Simulation summary

[r²SCAN] In-Ga-O in the amorphous phase (In:Ga at. ratio 1:5), Ga atom (bonded to 5 O; 3.86 Å from the defect) at an O vacancy holding one H (charge +1; as H on metal; the missing O was bonded to 1 In and 2 Ga; nearest metals Ga at 1.7 Å, In at 2.2 Å, Ga at 2.8 Å, Ga at 3.0 Å and Ga at 3.3 Å) (remark: such values missed their lab check; a learned potential made the glass; includes a lasting rearrangement of the glass; the sign means little, as η is near 1): ⁷¹Ga C_Q = 10.3 MHz, electric-field-gradient (EFG) asymmetry η = 0.92